Simulation summary

Crystal, System, Functional, Remark, Result
(111) surface of rhodium carrying 1.0 Cl per nm² on the terrace, "etch step *Rh + *Cl → RhCl(g) (the Rh is an adatom, and takes Cl from the terrace), 0.99 nm² cell", r2SCAN+rVV10, not checked against measurements; its electronic state is in doubt; r2SCAN+rVV10's magnetism here may be an artefact, "reaction energy to the adsorbed products, before desorption 0.02 eV"
reaction between adsorbed TiCl₄ and adsorbed H giving adsorbed TiCl₃ and adsorbed HCl on Si-terminated C49-TiSi₂(021) (indexed with a < c < b), -, r2SCAN+rVV10//rev-vdW-DF2, this method puts whole depositions too far uphill; the surface itself rearranges, "reaction energy E_rxn, non-interacting separate adsorbates 0.31 eV"
bare Pt(111), "reaction BuSH → SBu* + H* (by S-H scission; BuSH = butanethiol), 1.07 nm² cell", rev-vdW-DF2//r2SCAN+rVV10, not checked against measurements; its electronic state is in doubt, energy of the adsorbed products relative to the separated reactants -2.22 eV
reaction CH* → C* + H* on Si-terminated ZrSi2(021) (axes c < a < b), -, optB88-vdW//rev-vdW-DF2, not checked against measurements, "reaction energy E_rxn, non-interacting separate adsorbates 0.06 eV"
surface decomposition of SiClF* to SiF* + Cl* on the Si termination of tetragonal-phase WSi₂(112), -, RPBE//rev-vdW-DF2, not checked against measurements; the surface itself rearranges, "reaction energy E_rxn, non-interacting separate adsorbates -0.23 eV"
surface reaction AlHBr₂* → AlBr₂* + H* on the Al-terminated γ-TiAl(110) surface, -, rev-vdW-DF2, this method puts whole depositions too far uphill, "reaction energy E_rxn, non-interacting separate adsorbates -0.47 eV"
the reaction AlH3Cl* → AlH3* + Cl* on W(110), -, rev-vdW-DF2, this method puts whole depositions too far uphill, "reaction energy E_rxn, non-interacting separate adsorbates -0.03 eV"
Me-amd ligand loss from AlH(Me-amd)* to give AlH* and Me-amd* on the (0001) surface of ruthenium, "Me-amd: N,N'-dimethylacetamidinate", optB88-vdW//rev-vdW-DF2, this method puts whole depositions too far uphill, "reaction energy E_rxn, non-interacting separate adsorbates 0.41 eV"
clean (111) surface of copper, "reaction SiH2I2 → SiHI2* + H*, 0.88 nm² cell", rev-vdW-DF2//r2SCAN+rVV10, not checked against measurements, energy of the adsorbed products relative to the separated reactants -1.21 eV
"Al(CH₃)Br₂(a) → AlBr₂(a) + CH₃(a), Al₃Sc(111), Al/Sc termination", -, r2SCAN+rVV10//rev-vdW-DF2, this method puts whole depositions too far uphill, "reaction energy E_rxn, non-interacting separate adsorbates 0.28 eV"
the reaction MoOF4* → MoOF3* + F* on Mo(111), -, RPBE//rev-vdW-DF2, this method puts whole depositions too far uphill, "reaction energy E_rxn, non-interacting separate adsorbates -1.23 eV"
"amorphous Si₂N₂O functionalized with NH₂ at 1.7/nm², OH at 3.4/nm² and NH at 3.4/nm²", "reaction O-H* + SiH3Me → O-SiH2Me* + H2 (SiH3Me = methylsilane), 1.18 nm² cell", ωB97M-V//r2SCAN+rVV10, not checked against measurements; its edge-sharing tetrahedra may be unusually reactive; one patch of a glass that a learned potential made; the gaseous product is hardly bound there; the slab has a lower form, energy of the adsorbed products relative to the separated reactants -1.09 eV